Computed values

With MACE-MPA-0 (machine-learned potential), we obtain for AlZnCa<sub>4</sub> (P4/mmm, no. 123) a B<sub>0</sub> of 24 GPa.
Calculations on As substituting for S (site 1 of 3) in monoclinic Ga2S3 (Cc) (1 in 24) with r2SCAN+D4 yield a total magnetization of the cell of 1 Bohr magnetons and a max. atomic spin moment m<sub>s</sub> of 0.387 Bohr magnetons.
Calculations on Sn<sub>In</sub> in InCrHf<sub>2</sub> (P4/mmm, no. 123) (1 in 8) with HISS yield a near-Fermi-level density of states (DOS, window half-width ≈ 0.4 eV) of 0.324 states/eV per atom.
Calculations on GaNiLa<sub>2</sub>Si<sub>2</sub> (100) (Imm2, no. 44) (4.1 Å film) with HSE03 yield a near-Fermi-level density of states (DOS, window half-width ≈ 0.2 eV) of 0.631 states/eV per atom.